Formula & Symmetry & Case & Theory & Remark & Result & lab value \\
\hline
Hg2Mg2Ca & I4/mmm, tetragonal & - & LDA & - & computed band-gap energy 0.00 eV & - \\
W2TaN3 & R32, rhombohedral & - & r²SCAN & - & a-axis lattice constant 4.999 Å; unit cell dimension c 8.626 Å; ρ_calc 15.76 g cm⁻³; avg. NN distance r_NN 2.199 Å & - \\
AgTi6Te2 & P-62m, hexagonal & - & r²SCAN & doubtful: the average over energy may be far from the value at the Fermi level itself, and can even change the other way & density of states within about 0.2 eV of the Fermi energy 0.661 states/eV per atom & - \\
AgPd2W & P4/mmm, tetragonal & +1.5% biaxial strain in the (001) plane & r²SCAN & - & density of states within about 0.2 eV of the Fermi energy 0.443 states/eV per atom; mean Fermi speed 5.753 10⁵ m/s; strain energy per atom 6.233 meV atom⁻¹; mean in-plane normal stress in the tension-positive convention 4.272 GPa & - \\
ZnHg2BeS4 & P3m1, trigonal & - & r²SCAN & - & volume per atom 21.2 Å^3/atom & - \\
HfTeH2 & R-3m & - & rVV10 & without LO-TO splitting & highest-frequency Γ mode without LO–TO splitting 1234 1/cm & - \\
ordered TaGe0.5Si1.5 & Cm, monoclinic & on the lattice of W2GeSi3 & r²SCAN & - & bulk resistivity at room temperature 8.4 μΩ-cm & unstrained TaGe0.5Si1.5 (alloy, P6222): resistivity = 73 μΩ cm (298 K) \\
Ga2CuAgO4 & P-6m2, hexagonal & -3.6% biaxial strain in the (0001) plane & LDA & - & computed band-gap energy 0.68 eV & - \\
Nb2Ba2Se2OF2 & I4/mmm, tetragonal & - & HSE06 & - & heat of formation -2.34 eV/atom & - \\
cubic SrF2 & Fm-3m & started as Pnma & PBEsol & - & longitudinal acoustic velocity (polycrystalline average) 5.250 km/s; aggregate shear-wave velocity V_S 2.820 km/s; elastic-constant Debye temperature T_D 372.1 K & longitudinal speed of sound = 5.435 km/s (fluorite), transverse speed of sound = 2.856 km/s (fluorite, 295 K, Hill average of single-crystal constants, ultrasonic pulse), Debye temperature = 380 K \\
AuAlTe2 & I-42d & - & HSE06 & - & m_e* 0.09 m_0 & - \\
AgSbSn2 & P4/mmm, tetragonal & - & r²SCAN & - & ρ_calc 7.914 g cm⁻³; avg. NN distance r_NN 3.122 Å; a-axis lattice constant 3.293 Å; unit cell dimension c 9.037 Å; average Sb-site bond length (12 nearest neighbors) 3.388 Å & - \\
YGe3 & Cmcm, orthorhombic & +2.4% biaxial strain in the (010) plane & HISS & - & lowest zone-centre optic mode frequency (negative when imaginary) -70.17 1/cm & - \\
ordered YSc0.5In0.5N2 & I4/mmm, tetragonal & - & DD-RSH-CAM & - & computed direct band gap 1.475 eV & - \\
HfRhNiCu & Pmmm & -0.8% biaxial strain in the (001) plane & LDA & - & volume per atom 13.1 Å^3/atom & - \\
Mg4Sn3GeN8 & P1 & - & PBEsol & - & static ε_r 10.1 & - \\
WNb3B4 & Cm, monoclinic & - & r²SCAN+SOC & - & density of states within about 0.2 eV of the Fermi energy 0.273 states/eV per atom & - \\
SrPd7 & Fm-3m & - & HSE06 & - & density of states within about 0.2 eV of the Fermi energy 0.987 states/eV per atom & - \\
CsSiSe3 & P-1 & - & HISS+SOC & - & volume per atom 34.4 Å^3/atom & - \\
Bi3SnGaZn & C2, monoclinic & - & AM05 & - & density of states within about 0.4 eV of the Fermi energy 0.199 states/eV per atom & - \\
W2P3 & P-6m2 & - & HSE12s & without LO-TO splitting & highest-frequency Γ mode without LO–TO splitting 588 1/cm & - \\
Zn2ScSbSO5 & P1, triclinic & - & LDA & doubtful: it includes the strain energy of another functional's geometry & ΔE_mix vs. R3 ScZn2SbO6 and R3 ScZn2SbS6 61.79 meV atom⁻¹ & - \\
YAl5 & P4/mmm, tetragonal & - & PBEsol & - & ħω_p (directional average) 6.703 eV; ab-plane unscreened plasma frequency 7.842 eV; Drude plasma energy ħω_p along the c axis 3.433 eV; orientationally averaged ρλ figure of merit 9.439 10⁻¹⁶ Ω m²; basal-plane ρλ 7.239 10⁻¹⁶ Ω m²; c-axis resistivity scaling figure of merit (ρ_0λ) 24.07 10⁻¹⁶ Ω m² & - \\
In2Mg6O & P4/mmm, tetragonal & - & r²SCAN & - & heat of formation -0.62 eV/atom & - \\
Cu2HfSe3 & P21/m & - & PET-OMat-S (machine-learned potential) & - & G_H 22.15 GPa; Hill Young's modulus E_H 56.56 GPa; polycrystalline Poisson's ratio ν (Hill average) 0.277; longitudinal acoustic velocity (polycrystalline average) 3.213 km/s; aggregate shear-wave velocity V_S 1.785 km/s; elastic-constant Debye temperature T_D 212.5 K & - \\
Ir3Nb & Pm-3m, cubic & +2% uniaxial strain along [110] & HSE06 & - & lowest zone-centre optic mode frequency (negative when imaginary) 127.8 1/cm & - \\
Na7LiO4 & P-43m & - & PBEsol & doubtful & m_h* (harmonic average over directions) 1.393 m_0 & - \\
ordered Ba0.5Ca0.5Mo2O4 & Amm2, orthorhombic & +3.6% uniaxial strain along [001] & PBEsol & without LO-TO splitting & highest-frequency Γ mode without LO–TO splitting 643 1/cm & - \\
CoIr3Sb4Te4 & R3 & - & HSE06 & without LO-TO splitting & highest-frequency Γ mode without LO–TO splitting 248 1/cm & - \\
Ag2SrSe2 & P-3m1, trigonal & - & r²SCAN & - & lowest zone-centre optic mode frequency (negative when imaginary) 50.31 1/cm & - \\
Mg2CdZnO4 & I-42m & - & PBEsol & - & computed direct band gap 1.346 eV & - \\
ordered Sr0.25Ca0.75O & Pm-3m, cubic & - & PBEsol & - & lowest zone-centre optic mode frequency (negative when imaginary) 149.4 1/cm; average high-frequency dielectric constant 3.873; long-wavelength refractive index n_∞ averaged over polarisation directions 1.968; refractive index difference n_e − n_o 0.000 & - \\